crystal	system	method	remark	core-level W 4f7/2 binding energy (from the Fermi level, calibrated to one measured line) [eV]	core-level W 4f7/2 binding-energy shift (relative to the substrate's own line) [eV]	initial-state part of the W 4f7/2 shift (relative to the substrate's own line) [eV]	final-state (screening) part of the W 4f7/2 shift (relative to the substrate's own line) [eV]
adsorbate-free W(110)	surface W atom (bonded to 10 W, and to 2 C of the adsorbate; 0.2 Å above the adsorbate-free surface's top heavy atom) beside the adsorbed product of the step Ru(dmbd)(CO)3 → Ru(dmbd)(CO)2* + CO* (dmbd = 2,3-dimethylbutadiene), θ = 0.88 nm⁻²	r2SCAN ΔSCF on r2SCAN+rVV10 geometries	its lab check passed, but had no case like this; the product may have lower forms	31.44	0.04	0.14	-0.10